Computed values

monoclinic NaLiMgZrSe4 (P2/m); DFT-r2SCAN; K0: 46 GPa
orthorhombic titanium chromium nitride Ti2Cr2N3 (Fmmm); DFT-r2SCAN; density of states N(E) averaged over approximately EF ± 0.4 eV: 0.656 states/eV per atom
tetragonal Ta-V-Cr compound TaV5Cr2 (I4/mmm); AM05 (remark: doubtful: it includes the strain energy of another functional's geometry); ΔE_mix vs. P4/mmm V3Cr and P4/mmm Ta3Cr: 32.71 meV per atom
cubic titanium gold carbide Ti3AuC (Pm-3m), point defect Mg_{Ti}, 1 in every 21 substituted; r²SCAN+SOC (remark: doubtful: it includes the strain energy of another functional's geometry); substitutional energy: 1.3 eV
monoclinic Mo-Mn-Cr-Fe compound Mo4Mn5CrFe2 (C2/m); DFT-PBEsol; Hill shear modulus: 137.9 GPa; VRH Young's modulus: 359.5 GPa; frequency of the highest optical mode at Γ in the computed cell: 355.2 cm-1; ν (Hill average): 0.303; longitudinal wave velocity of the polycrystalline aggregate: 7.166 km/s; polycrystalline shear wave velocity: 3.809 km/s
tetragonal In-Sn compound InSn3 (100) surface (I4/mmm), slab thickness = 9.3 Å; DFT-PBEsol; density of states N(E) averaged over approximately EF ± 0.2 eV: 0.563 states/eV per atom
monoclinic indium gallium aluminum nitride In3GaAl2N6 (100) surface (C2), slab thickness = 5.0 Å; HSEsol; calculated energy band gap: 1.7 eV
tetragonal SrCaIn2Al2Se8 (P422); PET-MAD-S 1.6+D3(BJ) (machine-learned potential); mean atomic volume: 27 Å³ per atom